Task: estimate the r²SCAN result for Rb2GeTeO6 [R3].
Answer: hole mass (in the ab plane) 5.8 m_e and hole mass (along c) 32 m_e

Task: estimate the r2SCAN+rVV10 result for CaSeBr [C2/m].
Answer: hole mass (along c) 0.53 m_e and hole mass (normal to the bc plane) 1.9 m_e

Q: What does r²SCAN give for InIrSe3 [C2/m]?
A: The hole mass (along b) is 0.77 m_e, the hole mass (at 2° from [101]) is 2.7 m_e and the hole mass (at 4° from [10−1]) is 2.9 m_e.

Q: What does r2SCAN+rVV10 give for Cs3Ru2Cl9 [P63/mmc]?
A: The hole mass (in the ab plane) is 12 m_e and the hole mass (along c) is 12 m_e.